{"compound": "HfZrO4", "space_group": "Pc", "system": "Al on Hf's site next to Y on Zr's site, polar orthorhombic phase, Hf and Zr in alternate (001) planes, charge -1, spin 1/2, about C1 symmetry, nucleus: Y with 7 O at 2.13 to 2.45 Å, part of the defect, 2.45 Å from the atom with the most spin", "method": "r2SCAN on HSE06 geometries", "remark": "this charge is never the stable one", "spin density integrated over the atom's Voronoi cell [electrons]": -0.003}
{"compound": "o-hafnium(IV) oxide", "space_group": "Pca21", "system": "complex of Hf-site Sr and H in an interstitial position, charge 0, spin 1/2, about C1 symmetry, nucleus: Hf with 7 O at 2.01 to 2.27 Å, 3.99 Å from the atom with the most spin", "method": "HSE06", "remark": "this charge is never the stable one; the electron may be partly the host's own", "spin density integrated over the atom's Voronoi cell [electrons]": 0.009, "net p-electron spin within the atom's projector augmented-wave sphere [electrons]": 0.002, "d-orbital spin population in the atom's PAW sphere [electrons]": 0.005}
{"compound": "m-zirconium(IV) oxide", "system": "complex of O-site Cl and Zr-site Ta, charge +1, spin 1/2, on the O site with 3 Zr at a mean 2.09 Å, about C1 symmetry, nucleus: Zr with 7 O at 2.04 to 2.25 Å, 3.34 Å from the atom with the most spin", "method": "r2SCAN on HSE06 geometries", "spin density integrated over the atom's Voronoi cell [electrons]": 0.018}
{"compound": "diamond cubic elemental silicon", "system": "Bi–vacancy pair (E center), charge 0, spin 1/2, about Cs symmetry, nucleus: Si with 3 Si at 2.34 to 2.35 Å, 3.85 Å from the atom with the most spin", "method": "r2SCAN on HSE06 geometries", "remark": "the ground state is unsure; may be spin-contaminated", "spin density integrated over the atom's Voronoi cell [electrons]": -0.384}
{"compound": "α-aluminum(III) oxide", "system": "complex of O-site C and Al-site Si, charge +2, spin 1/2, about C1 symmetry, nucleus: C with 1 O at 1.53 Å, 1 Si at 1.87 Å and 2 Al at 2.07 to 2.09 Å, part of the defect and with the most spin", "method": "r2SCAN on HSE06 geometries", "spin density integrated over the atom's Voronoi cell [electrons]": 0.685}
{"compound": "α-quartz silicon(IV) oxide", "system": "complex of Si-site Hf and O-site S, charge +3, spin 1/2, about C1 symmetry, nucleus: Hf with 6 O at 1.89 to 2.56 Å, part of the defect, 3.84 Å from the atom with the most spin", "method": "HSE06", "spin density integrated over the atom's Voronoi cell [electrons]": 0.002, "d-orbital spin population in the atom's PAW sphere [electrons]": 0.002}
{"compound": "tetragonal rutile tin(IV) oxide", "system": "complex of Sn-site Ga and Sn-site Sb, charge +1, spin 1/2, about Cs symmetry, nucleus: Sn with 6 O at 2.05 to 2.09 Å, 4.72 Å from the atom with the most spin, mean of 2 alike", "method": "HSE06", "spin density integrated over the atom's Voronoi cell [electrons]": 0.000, "d-orbital spin population in the atom's PAW sphere [electrons]": 0.001}
{"compound": "wurtzite GaN", "space_group": "P63mc", "system": "As on N's site next to Fe on Ga's site, charge +1, spin 2, about C3v symmetry, nucleus: Fe with 3 N at 1.91 Å and 1 As at 2.30 Å, part of the defect and with the most spin", "method": "r2SCAN on HSE06 geometries", "remark": "may be spin-contaminated", "spin density integrated over the atom's Voronoi cell [electrons]": 3.433}
{"compound": "β-trisilicon tetranitride", "space_group": "P63/m", "system": "Si-site Sc, charge 0, spin 1/2, about Cs symmetry, nucleus: Si with 4 N at 1.73 to 1.75 Å, 3.33 Å from the atom with the most spin, mean of 4 alike", "method": "HSE06", "spin density integrated over the atom's Voronoi cell [electrons]": 0.000, "s-orbital spin population in the atom's PAW sphere [electrons]": -0.001, "net p-electron spin within the atom's projector augmented-wave sphere [electrons]": -0.001, "d-orbital spin population in the atom's PAW sphere [electrons]": 0.001}
{"compound": "w-aluminium nitride", "system": "complex of Al-site Ti and Al-site Zn, charge -1, spin 1/2, about Cs symmetry, nucleus: Ti with 4 N at 1.90 to 2.10 Å, part of the defect and with the most spin", "method": "HSE06", "spin density integrated over the atom's Voronoi cell [electrons]": 0.878, "s-orbital spin population in the atom's PAW sphere [electrons]": 0.007, "net p-electron spin within the atom's projector augmented-wave sphere [electrons]": 0.006, "d-orbital spin population in the atom's PAW sphere [electrons]": 0.828}
{"compound": "zinc blende gallium monoarsenide", "space_group": "F-43m", "system": "complex of As-site Si and a Ga-site vacancy, charge -1, spin 1/2, about Cs symmetry, nucleus: Si with 3 Ga at 2.40 Å, part of the defect, 4.15 Å from the atom with the most spin", "method": "DD-PBE0 on HSE06 geometries", "remark": "this charge is never the stable one", "spin density integrated over the atom's Voronoi cell [electrons]": 0.002}
{"compound": "zinc-blende InP", "space_group": "F-43m", "system": "Mn on In's site, charge -1, spin 5/2, about Td symmetry, nucleus: In with 4 P at 2.54 to 2.57 Å, 4.14 Å from the atom with the most spin, mean of 12 alike", "method": "DD-PBE0 on HSE06 geometries", "spin density integrated over the atom's Voronoi cell [electrons]": 0.013}
{"compound": "diamond-cubic Ge", "space_group": "Fd-3m", "system": "Ta on Ge's site, at the measured lattice, charge -1, spin 1, about Td symmetry, nucleus: Ge with 4 Ge at 2.44 to 2.45 Å, 6.19 Å from the atom with the most spin, mean of 12 alike", "method": "DD-PBE0 on HSE06 geometries", "spin density integrated over the atom's Voronoi cell [electrons]": 0.005}
{"compound": "cubic diamond (carbon)", "system": "Al-vacancy complex, charge 0, spin 1/2, about Cs symmetry, nucleus: C with 3 C at 1.51 to 1.52 Å and 1 Al at 2.06 Å, 2.73 Å from the atom with the most spin, mean of 2 alike", "method": "r2SCAN on HSE06 geometries", "spin density integrated over the atom's Voronoi cell [electrons]": 0.108}
{"compound": "4H-carborundum", "system": "complex of antisite C on the Si sublattice and Si-site Ga, 4H polytype, charge 0, spin 1/2, on the hexagonal site of Si and the quasi-cubic site of Si, about Cs symmetry, nucleus: C with 4 Si at 1.89 Å, 6.3 Å from the atom with the most spin, mean of 2 alike", "method": "r2SCAN on HSE06 geometries", "spin density integrated over the atom's Voronoi cell [electrons]": 0.029}
{"compound": "hafnium(IV) silicate", "space_group": "I41/amd", "system": "complex of Hf-site Y and an O-site vacancy, charge 0, spin 1/2, about Cs symmetry, nucleus: Hf with 8 O at 2.09 to 2.27 Å, 3.64 Å from the atom with the most spin", "method": "PBEsol on HSE06 geometries", "remark": "this charge is never the stable one", "spin density integrated over the atom's Voronoi cell [electrons]": 0.011}